formula	case	theory	remark	result
low-density amorphous InGaZnO4 (5.53 g/cm³)	O atom (bonded to 1 In and 3 Zn; 3.48 Å from the defect) at an O vacancy holding two H (charge +2; as one H on metal and a hydroxyl; the missing O was bonded to 1 Ga and 2 Zn; nearest metals Ga at 2.1 Å, Zn at 2.2 Å, Zn at 2.5 Å, Zn at 3.3 Å and Ga at 3.9 Å)	DFT-r2SCAN	such values missed their lab check; a learned potential made the glass	NQCC C_Q for ¹⁷O 1.66 MHz; EFG asymmetry parameter η 0.58
amorphous oxide with a metal composition of In:Ga:Zn = 3:1:1	O atom (bonded to 2 In, 1 Ga and 1 Zn; 2.50 Å from the defect) at an O vacancy (charge 0; the missing O was bonded to 2 In and 2 Zn; nearest metals In at 1.7 Å, Zn at 2.1 Å, In at 2.2 Å, Zn at 2.6 Å and Ga at 3.2 Å)	DFT-r2SCAN	such values missed their lab check; a learned potential made the glass	NQCC C_Q for ¹⁷O 4.11 MHz; EFG asymmetry parameter η 0.79
amorphous oxide with a metal composition of In:Ga:Zn = 2:1:2	O atom (of a hydroxyl; neighbours In at 2.08 Å (which has 4 O), In at 2.15 Å (6 O); H at 0.985 Å; 0.98 Å from the defect) at interstitial H (charge +1; as a hydroxyl; nearest metals Ga at 2.4 Å, In at 2.4 Å, In at 2.7 Å, Zn at 2.8 Å and Zn at 3.0 Å)	HSE06 on r2SCAN geometries	such values missed their lab check; a learned potential made the glass; the sign means little, as η is near 1	NQCC C_Q for ¹⁷O 5.35 MHz; EFG asymmetry parameter η 0.75
amorphous In-Ga-O with In:Ga = 1:1	O atom (bonded to 3 In and 1 Ga at 1.87 to 2.52 Å), undefected host, quenched structure no. 2	LAK on r2SCAN geometries	such values missed their lab check; a learned potential made the glass; the sign means little, as η is near 1	NQCC C_Q for ¹⁷O 2.39 MHz